DFT results

Q: What does r²SCAN give for rhombohedral Cr<sub>2</sub>Ge<sub>2</sub>STe<sub>3</sub> (space group R3m)?
A: The density is 5.958 g/cm³, the mean distance to the nearest neighbour is 2.805 Å, the lattice constant a is 4.033 Å, the lattice constant c is 39.42 Å and the mean distance from the Cr site to its first shell of neighbours is 2.771 Å.

Task: estimate the HSE result for trigonal Mg<sub>2</sub>Pb<sub>3</sub>Se<sub>3</sub>Te<sub>3</sub>Zn (space group P31m).
Answer: density 6.032 g/cm³, mean distance to the nearest neighbour 2.735 Å, lattice constant a 7.446 Å, lattice constant c 7.770 Å and mean distance from the Pb site to its 4 nearest neighbours 3.133 Å

Task: estimate the r²SCAN result for Y3PtNi2 (space group P4/mmm).
Answer: density 8.078 g/cm³, mean distance to the nearest neighbour 2.946 Å, lattice constant a 3.403 Å, lattice constant c 10.28 Å and mean distance from the Pt site to its 8 nearest neighbours 2.984 Å

Q: What does r²SCAN give for monoclinic AuCl<sub>2</sub>IK<sub>3</sub>Rb (space group Pm)?
A: The density is 3.333 g/cm³, the mean distance to the nearest neighbour is 3.245 Å, the lattice constant a is 8.116 Å, the lattice constant b is 4.698 Å, the lattice constant c is 8.247 Å and the β of the conventional cell is 108.8 °.

Task: estimate the r²SCAN result for cubic C<sub>4</sub>CrNb<sub>3</sub> (space group Pm-3m) (+1% biaxial strain in the (001) plane).
Answer: density 7.117 g/cm³, mean distance to the nearest neighbour 2.207 Å, shortest distance from Nb to its first shell of neighbours 2.207 Å, longest distance from Nb to its first shell of neighbours 2.237 Å and strain normal to the (001) plane -0.331 %

Task: estimate the r²SCAN result for cubic NiSn (space group P2<sub>1</sub>3).
Answer: density 9.173 g/cm³, mean distance to the nearest neighbour 2.644 Å, lattice constant a 5.046 Å and mean distance from the Sn site to its 7 nearest neighbours 2.702 Å

Q: What does rVV10 give for orthorhombic S<sub>2</sub>SnSr (space group Pmc2<sub>1</sub>)?
A: The density is 4.144 g/cm³, the mean distance to the nearest neighbour is 2.824 Å, the lattice constant a is 4.217 Å, the lattice constant b is 4.272 Å, the lattice constant c is 12.03 Å and the mean distance from the Sr site to its 3 nearest neighbours is 3.003 Å.

Task: estimate the r²SCAN result for Na2Al2PoTe3 (space group Fmm2).
Answer: density 4.777 g/cm³, mean distance to the nearest neighbour 2.859 Å, lattice constant a 6.903 Å, lattice constant b 11.78 Å, lattice constant c 11.83 Å and mean distance from Po to its 2 nearest neighbours 2.733 Å